Simulation summary

According to r²SCAN, the point defect C_{As} in AlAs (charge -1, Td symmetry, local vibrational mode: the highest of 4, 3-fold degenerate) has a ¹²C→¹³C isotope shift of the harmonic frequency for the defect's C atom of -19.9 cm⁻¹.
At the rev-vdW-DF2 level, the band of the Si-O stretch of O bonded to Hf and Si (mixed with the Hf-O stretch of O bonded to Hf and Si; one mode per cell) at the reacting site before the step Hf-O-H* + SiMe3(NMe2) → Hf-O-SiMe3* + HNMe2 (earlier: HfCl4 binds at O-H and loses Cl as HCl, then H2O replaces the grafted group's Cl with OH, releasing HCl (three times)) on α-cristobalite SiO2(101) surface with 4.9 single silanol groups per nm² (cell covering 1.6 square nanometres) (remark: not checked against measurements) shows an infrared intensity per cell for polarization perpendicular to the surface of 360 km/mol.
According to r²SCAN, tin-doped GaSb (F-43m) with a dopant concentration of 5.5×10²⁰ atoms/cm³ (3.12% of the gallium replaced) (regular array of uncharged dopant atoms, r2SCAN+rVV10-optimized cell of the undoped host, spin-orbit effects omitted) (remark: not checked against measurements) has a number of free electrons per dopant atom of 1.
According to LAK on r²SCAN geometries, an In atom (bonded to 6 O; 3.79 Å from the defect) at an O vacancy with one H 3.2 Å away (charge -1; as H on metal; the missing O was bonded to 1 In and 2 Ga; the metals nearest to the vacant site are In at 1.7 Å, Ga at 1.7 Å, Ga at 2.2 Å, Ga at 2.6 Å and Ga at 3.5 Å) in amorphous indium gallium oxide with an atomic In:Ga ratio of 1:1 (remark: such values missed their lab check, which had only other elements; a learned potential made the glass; metals trap two of the electrons, and in HSE06 such forms are almost never as stable as charge +1; includes a lasting rearrangement of the glass) has a ¹¹⁵In quadrupolar coupling constant C_Q of 96 MHz.
According to HSE06 (partly with r²SCAN force constants) + T-matrix and Boltzmann transport, the point defect P_{O} in m-HfO2 (O site with CN = 3, charge q = +1, P off-site after optimization, akin to a close interstitial–vacancy pair, carrier scattering excluded, defect conc. 1E20/cm³) (remark: the same calculation in r2SCAN missed its lab check on dopants that give free carriers; the defect's scattering is probably a little low; the host's anharmonic force constants fit less well than usual) has a ⟨τ_ph-def⁻¹⟩ at 1.5 THz (IFC perturbation only) of 7.2 ns⁻¹, a ⟨τ_ph-def⁻¹⟩ at 2 THz (IFC perturbation only) of 28 ns⁻¹, a ⟨τ_ph-def⁻¹⟩ at 3 THz (IFC perturbation only) of 72 ns⁻¹, a ⟨τ_ph-def⁻¹⟩ at 4 THz (IFC perturbation only) of 86 ns⁻¹, a ⟨τ_ph-def⁻¹⟩ at 6 THz (IFC perturbation only) of 130 ns⁻¹ and a ⟨τ_ph-def⁻¹⟩ at 8 THz (IFC perturbation only) of 130 ns⁻¹.
According to transition-state theory on HSE06-D3(BJ)//r²SCAN+rVV10, the etch step CCl4(g) → CCl3 (near the surface, with no covalent bond to it) + Cl (on 2 In), where the CCl3 is held as a cation (CCl4 breaking its C-Cl bond) on bare bixbyite In2O3(111) (1.78 nm² cell) (remark: not checked against measurements) has a log10(r/s⁻¹) for barrier crossing per vacant site from the gas at 1 Torr and 250 °C of 1.3, a log10(r/s⁻¹) for barrier crossing per vacant site from the gas at 1 Torr and 600 °C of 1.8, a log10 of the forward rate constant (s⁻¹) at 25 °C, starting from the adsorbed reactant of -2.0, a log10 of the forward rate constant (s⁻¹) at 250 °C, starting from the adsorbed reactant of 4.5 and a log10 of the forward rate constant (s⁻¹) at 600 °C, starting from the adsorbed reactant of 7.9.
According to r²SCAN+rVV10//rev-vdW-DF2, Al(N(CH3)2)2Cl on the Al termination of NiAl(100) (remark: the same calculation in rev-vdW-DF2 missed its lab check) has a ΔE_ads (negative for stable adsorption) of -3.81 eV and a formation energy referenced to solid Al and gas-phase CH4, NH3, HCl and H2 of -1.18 eV.
According to HISS, the Bi_{Si}–Ni_{i} pair in Si (spin magnetic moments of 0 and 1 μB in charge states +1 and 0, respectively) (remark: the pair isn't bound at some charges; depends on the cell's size; this method missed its lab check) has a (0/+) charge transition level above the VBM of 1.35 eV and a (0/+) charge transition level below the CBM of 0.07 eV.
According to GGA-PBEsol, the band of the Mo-O stretch of O bonded to Al and Mo (one mode per cell) at the reacting site after the step MoO2Cl2 → MoOCl2* + O* on bare Al(111) (1.1 nm² cell) (remark: the product may have lower forms) has a ⟨d⟩ of the stretching bonds of 1.829 angstrom.
According to r²SCAN, the point defect He_{i} in Pd2Si (#189) (preferred site, He with 9 Pd and 2 Si as neighbors, host Si displaced from regular lattice positions) has a partial charge on helium from Bader analysis of -0.09 e and a volume of the He atom's Bader basin of 5.4 Å^3.
According to r²SCAN+rVV10, NH2/H-terminated GaN(10-10) (NH2 on every top Ga, H on every top N) with 1.0 NH2 nm⁻² exchanged for Br (simulation cell with a 0.99 nm² cross-section parallel to the surface) (remark: from a provisional projection) has an average Ga-N back-bond ICOHP before surface modification (bonds that stay intact, surface Ga that receives 1 added Br) of -5.46 eV and a final-state average ICOHP of the unbroken back bonds to N of surface Ga atoms having 1 added Br neighbors of -5.72 eV.
At the r²SCAN level, an O atom (bonded to 3 In; 3.04 Å from the defect) at an O vacancy (charge +2; the missing O was bonded to 4 In; nearest metals In at 2.3 Å, In at 2.5 Å, In at 2.5 Å, In at 3.1 Å and In at 3.6 Å) in amorphous In-Ga-Zn-O (In:Ga:Zn = 10:1:1) (remark: such values missed their lab check; a learned potential made the glass) shows an oxygen-17 quadrupolar coupling C_Q of 4.60 MHz and a η (EFG) of 0.84.
At the rev-vdW-DF2 level, the elementary step Si3H8* → SiH3SiHSiH3* + H* on the Si termination of TaSi2(10-12) at 15.7 nm⁻² F precoverage (1.53 nm² of surface per periodic cell) (remark: this method missed its lab check on clean surfaces' barriers; the layer has a lower arrangement that the search missed; the surface itself rearranges; counts from the reactant's rearranged layer; the top may be too high, as its layer is in a higher form than the reactant's; the search may have missed a lower arrangement of the layer; may include a further rebuilding of the surface) shows a TS energy vs. gas-phase reactant of 0.85 eV.
According to HSE06 ΔSCF on r²SCAN geometries, an O atom (neighbours Ga at 1.93 Å (which has 4 O), Zn at 1.98 Å (4 O), In at 2.27 Å (5 O), In at 2.31 Å (6 O); 2.77 Å from the defect) at an O vacancy (charge +2; the missing O was bonded to 2 In, 1 Ga and 1 Zn; nearest metals In at 1.9 Å, Ga at 2.0 Å, In at 2.6 Å, In at 2.9 Å and Zn at 3.2 Å) in amorphous In-Ga-Zn oxide (In:Ga:Zn = 3:1:2) (remark: not checked against measurements; a learned potential made the glass; includes a lasting rearrangement of the glass; without the cell's charged background, about 0.2 eV higher per unit of positive charge) has an O 1s core-level shift (CLS) from the mean O binding energy in the pristine film of 0.76 eV.
At the optB88-vdW//rev-vdW-DF2 level, the reaction Mo(N(CH3)2)4* → Mo(N(CH3)2)3* + N(CH3)2* on Si-terminated tetragonal MoSi2(112) precovered with 1.2 N(CH3)2 per nm² (1.65 nm² of surface per periodic cell) (remark: this method puts whole depositions too far uphill) shows a reaction energy relative to isolated adsorbed species, without coadsorbate interactions of -2.29 eV.
According to r²SCAN+rVV10, the reaction Y* + 3 F* + SiI4(g) → Y vacancy + YF2I(g) + SiFI3(g) at a top Y atom (originally bonded to 3 O and 3 F) on fluorinated bixbyite Y2O3(111) with 3.1 F/nm² (simulation cell with a 1.94 nm² cross-section parallel to the surface) (remark: this method missed its lab check on which materials etch) has an overall reaction energy per removed atom of 8.18 eV.
According to RPBE//rev-vdW-DF2, the reaction WF6(g) + 3/2 (CH3)3CNH2(g) → W(s) + 9/8 CH3C(CH2)CH3(g) + 3/2 HCN(g) + 6 HF(g) (remark: this method missed its lab check, putting depositions too far uphill) has an electronic reaction energy ΔE_r of 6.43 eV, a reaction free energy at 200 °C with each gas at 1 bar of 1.64 eV, a reaction free energy at 300 °C with each gas at 1 bar of 0.74 eV and a reaction free energy at 400 °C with each gas at 1 bar of -0.17 eV.
At the HSE level, Nb on Al's site in GaAl7N8 (Cm) (an ordered alloy, on the 4b site with 4 N neighbours at a mean 1.89 Å) shows a closest niobium–nitrogen distance, charge state -1 of 2.08 angstrom and an off-centre displacement of the Nb atom at charge -1 of 0.19 angstrom.
According to harmonic transition-state theory on RPBE//rev-vdW-DF2, the Al(CH3)2* + CuI* → Al(CH3)2I* + Cu* reaction on the θ phase of CuAl2, (101) surface, Al/Cu-terminated has a log10 of the forward rate constant in site⁻¹ s⁻¹ at 200 °C and unit coverages of 7.6, a log10 of the forward rate constant in site⁻¹ s⁻¹ at 300 °C and unit coverages of 8.1 and a log10 of the forward rate constant in site⁻¹ s⁻¹ at 400 °C and unit coverages of 8.6.
According to HSE06 (relaxed in HSE06), Cl on O's site in amorphous In-Zn oxide (In:Zn = 1:1) (at an O site originally bonded to In at 2.10 Å, In at 2.14 Å, In at 2.17 Å, In at 2.18 Å) (remark: a learned potential made the glass; not checked against measurements; one site in one model) has a Fermi level, counted upwards from the conduction band minimum, at which the ion takes two electrons and parts into a neutral O vacancy and a distant ion (charge +1) of 0.47 eV.
At the harmonic transition-state theory on r²SCAN+rVV10//rev-vdW-DF2 level, the elementary step AlCl2F* → AlCl2* + F* on IrAl(110) (Al/Ir termination) precovered with 11.7 F nm⁻² (1.02 nm² of surface per periodic cell) (remark: the same calculation in rev-vdW-DF2 missed its lab check on clean surfaces' barriers; the surface itself rearranges; an adsorbed state may be short-lived; the layer has a lower arrangement that the search missed; the layer rearranges into a higher form than its reference, and a lower one may exist; may include a further rebuilding of the surface; only an estimate, as no saddle converged; may be too fast, as any rise to the separated fragments isn't counted) shows a log10(k_f/s⁻¹) at 200 °C of -4.0, a log10(k_f/s⁻¹) at 300 °C of -1.0 and a log10(k_f/s⁻¹) at 400 °C of 1.2.
At the r²SCAN level, a-SiO2 of ordinary density, built by bond switching, containing one interstitial W atom (in charge state 0, mean value across supercells) (remark: not checked against measurements; the glass is a bond-switching model; a lower path may be missing; an electronic state is unsure) shows a barrier to diffuse 10 Å from its lowest-energy site of 3.63 eV.
According to GGA-PBEsol, the band of the Si-O stretch of O bonded to Hf and Si (mixed with the symmetric N-C stretch of CH3 bonded to N; Hf-O stretch of O bonded to Hf and Si; one mode per cell) at the reacting site after the step O-H* + Hf(NMe2)4 → O-Hf(NMe2)3* + HNMe2 on Si0.5Ge0.5(100) in which the dimer Si carries OH and the dimer Ge carries H, alternating sides along the row (cell covering 1.2 square nanometres) (remark: not checked against measurements; one random arrangement of the alloy; the product may have lower forms; rough, from few k-points) has an absolute IR intensity A per cell (E ∥ surface, both directions summed) of 15 km/mol.
According to PBEsol on HSE06 geometries, the point defect Co_{Al} in corundum (Al2O3) (charge +1, spin 1/2, about C3 symmetry, nucleus: Co with 6 O at 1.86 to 1.90 Å, part of the defect and with the most spin) has a spin density integrated over the atom's Voronoi cell of 0.753 electrons.